Simulation summary

With r2SCAN, we obtain for PdPt4Au4 (I4/mmm, no. 139) a nearest neighbours (Pt–Pt) of 2.78 Å and a nearest neighbours (Pd–Au) of 2.82 Å. Calculations on Ba2BeO3 (Cmce) with r2SCAN yield a nearest neighbours (Be–O) of 1.68 Å and a nearest neighbours (Ba–O) of 2.67 Å. With r2SCAN, we obtain for Y4Ru2Au (R-3m, no. 166) a nearest neighbours (Y–Ru) of 2.90 Å and a nearest neighbours (Y–Au) of 3.02 Å. Calculations on KTlBi (C2/m, no. 12) with r2SCAN+rVV10 yield a nearest neighbours (Tl–Bi) of 3.16 Å and a nearest neighbours (K–Bi) of 3.60 Å. Calculations on La6InGa5 (Immm, no. 71) with r2SCAN yield a nearest neighbours (La–Ga) of 3.25 Å and a nearest neighbours (La–In) of 3.34 Å. Calculations on Ca2RhGa7 (P-4m2, no. 115) with r2SCAN yield a nearest neighbours (Ga–Ga) of 2.49 Å, a nearest neighbours (Rh–Ga) of 2.53 Å and a nearest neighbours (Ca–Ga) of 3.18 Å. With r2SCAN, we obtain for Ca5Pd4 (Pnma, no. 62) a nearest neighbours (Pd–Pd) of 2.70 Å and a nearest neighbours (Ca–Pd) of 2.87 Å. With r2SCAN, we obtain for Mg4Pd3Ga (P4/mmm, no. 123) a nearest neighbours (Mg–Pd) of 2.71 Å and a nearest neighbours (Mg–Ga) of 2.86 Å. Calculations on MoPdPt6 (P4/mmm, no. 123) with r2SCAN yield a nearest neighbours (Mo–Pt) of 2.74 Å, a nearest neighbours (Pt–Pt) of 2.74 Å and a nearest neighbours (Pd–Pt) of 2.78 Å. Calculations on NaAgTc2O8 (P-3m1, no. 164) with r2SCAN yield a nearest neighbours (Tc–O) of 1.70 Å, a nearest neighbours (Ag–O) of 2.38 Å and a nearest neighbours (Na–O) of 2.48 Å. Calculations on CeCm(PO4)2 (I-4m2, no. 119) with r2SCAN+U yield a nearest neighbours (P–O) of 1.54 Å, a nearest neighbours (Cm–O) of 2.42 Å and a nearest neighbours (Ce–O) of 2.43 Å. With r2SCAN, we obtain for Sc6CuTe2 (P-62m, no. 189) a nearest neighbours (Sc–Cu) of 2.67 Å and a nearest neighbours (Sc–Te) of 3.01 Å. Calculations on ordered Ba0.25Sr0.75Ag (Im-3m, no. 229) with r2SCAN yield a nearest neighbours (Ba–Ag) of 3.41 Å and a nearest neighbours (Sr–Ag) of 3.41 Å. With r2SCAN+rVV10, we obtain for Hf2Sb2S7 (Imm2, no. 44) a nearest neighbours (Hf–S) of 2.48 Å and a nearest neighbours (Sb–S) of 2.49 Å. With r2SCAN+rVV10, we obtain for Cs2CaCuBr5 (Cmc2_1, no. 36) a nearest neighbours (Cu–Br) of 2.39 Å, a nearest neighbours (Ca–Br) of 2.83 Å and a nearest neighbours (Cs–Br) of 3.45 Å. Calculations on Mn3In2Cl8 (C2/m, no. 12) with r2SCAN+U+rVV10 yield a nearest neighbours (Mn–Cl) of 2.51 Å and a nearest neighbours (In–Cl) of 2.98 Å.